{"formula": "PbZnMnF6", "sg": "P-31c", "xc": "r2SCAN+U", "calculated band gap Eg [eV]": 3.41}
{"formula": "HoErCBr2", "sg": "P3m1", "xc": "r2SCAN+rVV10", "remark": "4f levels left out", "distance to the convex hull [meV atom⁻¹]": 0.0, "density [g/cm3]": 7.29}
{"formula": "Y3Ag2Al3", "sg": "Cmcm", "xc": "r²SCAN", "unscreened Drude ħω_p [eV]": 2.91, "lowest bare plasma energy over all polarisations [eV]": 2.18, "lowest-energy plasmon [eV]": 12.95, "−ε′/ε″ (633 nm)": 0.36, "solar absorptivity of the opaque material [%]": 42, "daylight transmission at 10 nm thickness [%]": 38}
{"formula": "ScZrPd2", "sg": "P4/mmm", "xc": "r²SCAN", "average Bader charge of Sc [e]": 1.60, "average Bader charge of Zr [e]": 1.55, "average Bader charge of Pd [e]": -1.57}
{"formula": "Au4SnBi", "sg": "F-43m", "xc": "r²SCAN", "Au-5d N(EF) per eV per Au atom": 0.056, "Sn-5s N(EF) per eV per Sn atom": 0.11, "Sn-5p N(EF) per eV per Sn atom": 0.33, "Bi-6s N(EF) per eV per Bi atom": 0.024, "Bi-6p N(EF) per eV per Bi atom": 0.55}
{"formula": "copper selenite", "sg": "C2/m", "xc": "r2SCAN+rVV10", "effective mass of electrons at an angle of 19° to the crystallographic c axis [m_0]": 2.1, "electron effective mass along b [m_0]": 6.1, "conduction-band effective mass 19° off the bc-plane normal [m_0]": 11}
{"formula": "FeCm3O6", "sg": "Cmc21", "xc": "r2SCAN+U", "distance to the convex hull [meV atom⁻¹]": 1, "density [g/cm3]": 10.19, "net magnetic moment [μB per formula unit]": 0.00, "formation enthalpy with spin-orbit coupling [eV atom⁻¹]": -3.133}
{"formula": "WRh4Pt4", "sg": "I4/mmm", "xc": "r²SCAN", "small-sphere absorption in water over the 400–700 nm range [μm²/μm³]": 7.2, "small-sphere absorption in water over the 700–1350 nm range [μm²/μm³]": 2.3}
{"formula": "CaMn3(CO3)4", "sg": "R32", "xc": "r2SCAN+U shifted to the HSE06 gap", "static index of refraction (electronic only)": 1.71, "optical dielectric constant": 2.92, "real part of the complex refractive index at 589 nm": 1.73, "optical anisotropy Δn in the long-wavelength limit": 0.189, "birefringence at 589 nm": 0.202, "νd": 49}
{"formula": "SrIn2Sn6", "sg": "Cmmm", "xc": "r²SCAN", "dNN(Sn–Sn) [Å]": 2.92, "dNN(In–In) [Å]": 3.30, "dNN(Sr–Sr) [Å]": 3.30}
{"formula": "Mg2ScWO6", "sg": "P1", "xc": "r2SCAN+U shifted to the HSE06 gap", "refractive index at 589 nm at 60° to the c axis": 2.08, "index of refraction at 589 nm along a principal axis tilted 35° from b": 2.12, "n(589 nm) at 20° from the a axis": 2.18}
{"formula": "Ca2IrZnN", "sg": "P4/mmm", "xc": "r²SCAN", "iridium 5d occupation number per atom": 7.8, "occupied Ir 5d band center relative to the Fermi level [eV]": -3.18, "zinc 3d occupation number per atom": 10, "occupied Zn 3d band center relative to the Fermi level [eV]": -7.48, "nitrogen 2p occupation number per atom": 4.4, "occupied N 2p band center relative to the Fermi level [eV]": -5.38}
{"formula": "CuSbTe3", "sg": "P21/m", "xc": "r2SCAN+rVV10", "R at λ = 450 nm [%]": 52, "R at λ = 550 nm [%]": 54, "R at λ = 633 nm [%]": 52, "R at λ = 650 nm [%]": 52}
{"formula": "tetragonal ruthenium sesquisilicide", "xc": "r2SCAN + SOC", "band gap Eg including spin-orbit coupling (r2SCAN) [eV]": 0.52, "experiment": "band gap = 0.44 eV (tetragonal (high-temperature), high-temperature phase, from resistivity, resistivity vs temperature)"}
{"formula": "Ca3Mg2Zn9", "sg": "Immm", "xc": "r²SCAN", "E_f [eV atom⁻¹]": -0.26}
{"formula": "BaAgSi2", "sg": "Cmcm", "xc": "r²SCAN", "remark": "metallic, and in good metals electrons carry most of the heat", "K/G": 1.56, "P-wave velocity VP [km/s]": 4.57, "shear sound velocity [km/s]": 2.69, "mean acoustic wave velocity [km/s]": 2.98, "θ_Debye [K]": 310, "minimum phonon thermal conductivity [W m⁻¹ K⁻¹]": 0.68}